DFT results

PBEsol run on orthorhombic Pca2_1 ZrO2 doped with Ge on 3.12% of the cation sites, with uncompensated vacancies on 3.12% of the O sites, zero pressure, single Zr31GeO62 SQS realization, uniform (no nucleation or domain walls) switching through the tetragonal phase (remark: not checked against measurements) finished: switching barrier Eb = 32.4 meV per formula unit, E_reversed − E_initial (dopants fixed in place) = 23.4 meV per formula unit, Psp (half the switching charge along c) = 48.8 μC/cm²
HSE06 on r2SCAN+rVV10 geometries run on wurtzite GaN containing 16.7 at.% boron relative to total cations, (0001) thin film, in-plane biaxial strain -2%, one Ga40B8N48 quasirandom supercell, homogeneous ferroelectric switching along the path through the planar h-BN-like configuration (remark: not checked against measurements) finished: switching barrier Eb = 429.4 meV per formula unit
HSE06 on r2SCAN+rVV10 geometries run on polar orthorhombic (Pca21) Hf0.5Zr0.5O2 with Ca on 3.12% of the cation sites and compensating vacancies on 1.56% of the O sites, (111) thin film, +3% epitaxial strain, one Zr16Hf15CaO63 SQS supercell, lowest unconstrained path found for ferroelectric switching of 32 f.u. (remark: not checked against measurements; the saddle is unconfirmed) finished: switching barrier Eb = 4.9 meV per formula unit
r2SCAN+rVV10 run on wurtzite Al0.83Sc0.17N containing 2.08 at.% lanthanum relative to total cations, stress-free, single Al39Sc8LaN48 special quasirandom structure, lowest-barrier path found without constraints for polarization reversal in 48 formula units (remark: not checked against measurements) finished: switching barrier Eb = 73.1 meV per formula unit
r2SCAN run on wurtzite AlN containing 25 at.% scandium relative to total cations, (0001) thin film, -3% epitaxial strain, one Al36Sc12N48 SQS supercell, lowest unconstrained path found for ferroelectric switching of 48 f.u. (remark: not checked against measurements) finished: switching barrier Eb = 81.6 meV per formula unit
PBEsol run on ZrO2, polar orthorhombic phase (Pca21), (111) film at +2% in-plane biaxial strain, single-domain switching via the tetragonal structure (remark: not checked against measurements) finished: switching barrier Eb = 29.3 meV per formula unit, Psp (half the switching charge along c) = 48.6 μC/cm²
r2SCAN+rVV10 run on polar orthorhombic (Pca21) ZrO2 with Ce on 12.5% of the cation sites, with the dopants filling adjacent cation planes in turn, normal to the polar phase's b axis, stress-free, Zr28Ce4O64 cell, uniform polarization reversal through the tetragonal structure (remark: not checked against measurements) finished: switching barrier Eb = 21.0 meV per formula unit, E_reversed − E_initial (dopants fixed in place) = -0.2 meV per formula unit, Psp (half the switching charge along c) = 46.1 μC/cm²
r2SCAN run on polar orthorhombic (Pca21) Hf0.5Zr0.5O2 with Mg on 3.12% of the cation sites and compensating vacancies on 1.56% of the O sites, (001) film at -1% biaxial strain, one quasi-random Zr16Hf15MgO63 cell, uniform polarization reversal with oxygen crossing the cation planes, through Pbcm (remark: not checked against measurements) finished: switching barrier Eb = 152.1 meV per formula unit, E_reversed − E_initial (dopants fixed in place) = 0.7 meV per formula unit, Psp (half the switching charge along c) = 66.5 μC/cm²
r2SCAN+rVV10 run on polar orthorhombic (Pca21) ZrO2 with Ca on 3.12% of the cation sites and compensating vacancies on 1.56% of the O sites, (001) film at +2% biaxial strain, one quasi-random Zr31CaO63 cell, uniform polarization reversal with oxygen crossing the cation planes, through Pbcm (remark: not checked against measurements) finished: switching barrier Eb = 137.8 meV per formula unit, E_reversed − E_initial (dopants fixed in place) = 0.0 meV per formula unit, Psp (half the switching charge along c) = 68.3 μC/cm²
HSE06 on r2SCAN+rVV10 geometries run on polar orthorhombic HfO2 (space group 29) with a cation-site Ce fraction of 18.8%, zero pressure, single Hf26Ce6O64 SQS realization, uniform (no nucleation or domain walls) switching through the tetragonal phase (remark: not checked against measurements) finished: switching barrier Eb = 39.0 meV per formula unit
r2SCAN+rVV10 run on Mg/Si co-substituted wurtzite GaN with cation-site fractions of 16.7% Mg and 16.7% Si, stress-free, single Ga32Mg8Si8N48 special quasirandom structure, lowest-barrier path found without constraints for polarization reversal in 48 formula units (remark: not checked against measurements) finished: switching barrier Eb = 103.6 meV per formula unit
PBEsol run on wurtzite AlN containing 33.3 at.% indium relative to total cations, (0001) thin film, in-plane biaxial strain +3%, one Al32In16N48 quasirandom supercell, homogeneous ferroelectric switching along the path through the planar h-BN-like configuration (remark: not checked against measurements) finished: switching barrier Eb = 308.7 meV per formula unit, E_reversed − E_initial (dopants fixed in place) = -0.1 meV per formula unit, Psp (half the switching charge along c) = 112.2 μC/cm²